Computed values

Q: What does HSE06 give for an N vacancy near the interface of Si3N4 on polar Al0.25Ga0.75N surfaces (a-Si3N4/Al0.25Ga0.75N(000-1) N-face, interface 2, 1.4 Å into the a-Si3N4, site bonded to 3 Si) (remark: one site in one model; this method missed its lab check)?
A: The isotropic Si-29 hyperfine coupling of the atom with the most spin (charge state 0) is -617.6 MHz.

Task: estimate the r²SCAN result for germanium (#227) (uniaxial tension along [100] superimposed on a constant hydrostatic tensile stress of 2 GPa, other stress components relaxed, stress and strain relative to the hydrostatic state).
Answer: lowest phonon frequency (over a small supercell's wavevectors without the translations, negative if imaginary, at 25% tensile strain) 1.71 THz

Task: estimate the r2SCAN-D4/SMD//B3LYP-D4 result for the GaCl2(H2O)-PH2 + H2O2 reaction in water (Ga–P bond oxidation, cluster model of GaP) (explicit solvation by 3 extra waters, 1 molar etchant, oxidation in more than one elementary step) (remark: this method missed its lab check; the change with temperature is unreliable; B3LYP-D4 and ωB97M-V disagree, so the saddle may be misplaced; the metal has fewer neighbors than in many solids, so may react far more easily than its film; the metal may hold too few waters; ωB97M-V's barriers on metals are below measured ones).
Answer: log10 of the Eyring rate per bond in s⁻¹ (80 °C, 1 mol/L of etchant) 4.6

Task: estimate the optB88-vdW//r2SCAN+rVV10 result for the reaction AcOH → OAc* + H* (by O-H scission; AcOH = acetic acid) on amorphous WO3 with 4.1 OH per nm² (a model of tungsten's native oxide) (1.46 nm² cell) (remark: not checked against measurements; one patch of a glass that a learned potential made).
Answer: reaction energy (from the separated reactants to the adsorbed products) -0.88 eV

Task: estimate the r2SCAN+rVV10//rev-vdW-DF2 result for the elementary step cyclo[C(CH2CH3)(SiCl3)CHCHCHCH]* → C5H4Et* + SiCl3* on the NiSi(111) surface terminated by both nickel and silicon (remark: not checked against measurements).
Answer: reaction energy (each species adsorbed separately) -1.30 eV

Task: estimate the CCSD(T)//ωB97X-D3(BJ) result for dissociative electron ionisation of an isolated NbOCl3 molecule giving neutral NbCl3, O⁺ and 2 outgoing electrons (remark: not checked against measurements; some of this molecule's thresholds have a large triples correction).
Answer: thermochemical threshold energy at 0 K 21.16 eV

Q: What does r²SCAN give for an O atom (neighbours Ga at 1.82 Å (which has 4 O), In at 2.13 Å (5 O), In at 2.17 Å (6 O); 2.49 Å from the defect) at interstitial H (charge -1; as H on metal; nearest metals Ga at 1.7 Å, In at 1.9 Å, Zn at 2.2 Å, Ga at 3.0 Å and In at 3.4 Å) in In-Ga-Zn oxide (amorphous, 3:1:2 metal atomic ratio) (remark: such values missed their lab check; a learned potential made the glass; the structure isn't a minimum in HSE06; usually not the lowest form at this charge; the sign means little, as η is near 1)?
A: The quadrupole coupling C_Q of ¹⁷O is -4.20 MHz and the field-gradient asymmetry η is 0.98.

Task: estimate the HSE06 on r2SCAN geometries result for an In atom (neighbours O at 2.04, 2.12, 2.18, 2.25, 2.26 and 2.60 Å; nearest metal In at 3.14 Å; 5.74 Å from the defect) at an O vacancy (charge +1; the missing O was bonded to 1 In and 3 Zn; nearest metals Zn at 1.9 Å, Zn at 2.4 Å, In at 2.4 Å, Zn at 2.5 Å and In at 3.3 Å) in amorphous In-Zn oxide (In:Zn = 2:1) (remark: a learned potential made the glass; this form is never the stable one in HSE06).
Answer: net s spin on the atom (in its PAW sphere) 0.002 electrons, net p spin on the atom (in its PAW sphere) 0.001 electrons and net d spin on the atom (in its PAW sphere) 0.001 electrons